Computed values

Formula, Space group, Case, Method, Result
La2Pd4GeAs3, C222, "P substituting for As (5-fold site), 1 in 9", PET-OMat-S (machine-learned potential), substitution energy -0.23 eV
Fr4NaAg3S4, C2/m, -, PET-MAD-S 1.6+D3(BJ) (machine-learned potential), energy of formation -0.84 eV/atom
RuPt2CuAl8, P422, "Ga_Pt defect (next to 8 Al and 2 Cu), 1 of 8 replaced", r2SCAN, lattice constant a 5.944 Å; lattice constant c 5.355 Å; mean distance from the doped site to its 10 nearest neighbours 2.630 Å; change in volume per atom 0.099 %
Ni2InTaO6, R3, "S_O defect (site 1 of 2), 1 of 24 replaced", HSE06, lattice constant a 5.254 Å; lattice constant c 14.28 Å; mean distance from the doped site to its 4 nearest neighbours 2.300 Å; change in volume per atom 2.856 %